Simulation summary

a-InGaZnO4 (low density, 4.75 g/cc), Ga atom (bonded to 4 O; 3.92 Å from the defect) at an O vacancy holding one H (charge -1; as H on metal; the missing O was bonded to 1 Ga and 3 Zn; nearest metals Ga at 1.7 Å, Zn at 1.8 Å, Zn at 2.1 Å, Ga at 3.7 Å and In at 3.7 Å) by HSE06 on r2SCAN geometries (remark: such values missed their lab check; a learned potential made the glass; it may ionize in a larger cell; metals trap two of the electrons, and in HSE06 such forms are almost never as stable as charge +1) => ⁷¹Ga quadrupolar coupling constant C_Q 14.7 MHz
amorphous-phase Ga2O3, Ga atom (bonded to 5 O at 1.83 to 2.15 Å) (the lower in coupling of 2 such), pristine, quenched model 2 by LAK on r2SCAN geometries (remark: such values missed their lab check; a learned potential made the glass) => ⁷¹Ga quadrupolar coupling constant C_Q -21.5 MHz